Computed values

Within r2SCAN, Zr2SnSb2 (P4/mbm) is found to have a permittivity at 633 nm (ε1) of 5.7 and a permittivity at 633 nm (ε2) of 21. Mg9GaSn2 (P4/mmm) was studied in r2SCAN, where its permittivity at 633 nm (ε1) equals -24 and its permittivity at 633 nm (ε2) equals 42. Y2Au2In3 (C2/m) was studied in r2SCAN, where its permittivity at 633 nm (ε1) equals -6.3 and its permittivity at 633 nm (ε2) equals 20. Within r2SCAN, Ti3Fe2 (P4/mmm) is found to have a permittivity at 633 nm (ε1) of 15 and a permittivity at 633 nm (ε2) of 32. CaPtSn2 (Cmcm) was studied in r2SCAN, where its permittivity at 633 nm (ε1) equals 3.6 and its permittivity at 633 nm (ε2) equals 19. BaSr4Al5Sn (P-6m2) was studied in r2SCAN, where its permittivity at 633 nm (ε1) equals 4.2 and its permittivity at 633 nm (ε2) equals 22. Within r²SCAN+rVV10, La8SnBi4Te3 (R-3m) is found to have a permittivity at 633 nm (ε1) of 9.7 and a permittivity at 633 nm (ε2) of 8.5. Within r²SCAN+rVV10, Tl4PoSe5 (I4/m) is found to have a permittivity at 633 nm (ε1) of -2.9 and a permittivity at 633 nm (ε2) of 28. Within r2SCAN, Ca5Ag3 (I4/mcm) is found to have a permittivity at 633 nm (ε1) of -11 and a permittivity at 633 nm (ε2) of 6.3. Pt2ZnIn (P4/mmm) was studied in r2SCAN, where its permittivity at 633 nm (ε1) equals -3.0 and its permittivity at 633 nm (ε2) equals 9.3. TiCoNiGe (I-4m2) was studied in r2SCAN, where its permittivity at 633 nm (ε1) equals 13 and its permittivity at 633 nm (ε2) equals 22. Sc5MgNi6 (Immm) was studied in r2SCAN, where its permittivity at 633 nm (ε1) equals -2.4 and its permittivity at 633 nm (ε2) equals 7.4. Sr2IrIn3 (P63/mmc) was studied in r2SCAN, where its permittivity at 633 nm (ε1) equals 2.4 and its permittivity at 633 nm (ε2) equals 21. Ba2IrPt3Sb4 (P-4m2) was studied in r2SCAN, where its permittivity at 633 nm (ε1) equals -2.4 and its permittivity at 633 nm (ε2) equals 12. Within r2SCAN, Lu2BiO2 (I4/mmm) is found to have a permittivity at 633 nm (ε1) of 0.12 and a permittivity at 633 nm (ε2) of 0.53. Pd2TiTe3 (P2_1/m) was studied in r²SCAN+rVV10, where its permittivity at 633 nm (ε1) equals 7.9 and its permittivity at 633 nm (ε2) equals 14. ScZnAl (Imma) was studied in r2SCAN, where its permittivity at 633 nm (ε1) equals -2.8 and its permittivity at 633 nm (ε2) equals 16. Within r2SCAN, Ca4IrIn (C2/c) is found to have a permittivity at 633 nm (ε1) of -7.6 and a permittivity at 633 nm (ε2) of 12. Zr5TaRu6 (Immm) was studied in r2SCAN, where its permittivity at 633 nm (ε1) equals 5.6 and its permittivity at 633 nm (ε2) equals 23. Within r2SCAN, Sr2Pd5P2 (P4/mmm) is found to have a permittivity at 633 nm (ε1) of -0.08 and a permittivity at 633 nm (ε2) of 17. La2NiAl (R3m) was studied in r2SCAN, where its permittivity at 633 nm (ε1) equals -2.3 and its permittivity at 633 nm (ε2) equals 24. Within r2SCAN, Y2Cu2Zn15 (R-3m) is found to have a permittivity at 633 nm (ε1) of -3.2 and a permittivity at 633 nm (ε2) of 17. Sn4SbTe2S (P2/m) was studied in r²SCAN+rVV10, where its permittivity at 633 nm (ε1) equals -12 and its permittivity at 633 nm (ε2) equals 44. Zr2Ir (Pnma) was studied in r2SCAN, where its permittivity at 633 nm (ε1) equals 3.6 and its permittivity at 633 nm (ε2) equals 20. Fe6Ge2P (P-62m) was studied in r2SCAN, where its permittivity at 633 nm (ε1) equals -2.7 and its permittivity at 633 nm (ε2) equals 26. Within r2SCAN, RhPd3Sn2 (Pmc2_1) is found to have a permittivity at 633 nm (ε1) of -5.8 and a permittivity at 633 nm (ε2) of 19. SrInSn4 (F-43m) was studied in r2SCAN, where its permittivity at 633 nm (ε1) equals -21 and its permittivity at 633 nm (ε2) equals 22. Ca2MgPt2Ga3 (Cm) was studied in r2SCAN, where its permittivity at 633 nm (ε1) equals -5.9 and its permittivity at 633 nm (ε2) equals 11. Y3CoGa3Sn2 (P-62m) was studied in r2SCAN, where its permittivity at 633 nm (ε1) equals 11 and its permittivity at 633 nm (ε2) equals 25. Mg5PdSn (P4/mmm) was studied in r2SCAN, where its permittivity at 633 nm (ε1) equals -0.01 and its permittivity at 633 nm (ε2) equals 17. Within r2SCAN, MgPd3Ga (Cmcm) is found to have a permittivity at 633 nm (ε1) of -8.1 and a permittivity at 633 nm (ε2) of 8.5. Sc2ZrInO (P4/mmm) was studied in r2SCAN, where its permittivity at 633 nm (ε1) equals 0.46 and its permittivity at 633 nm (ε2) equals 24.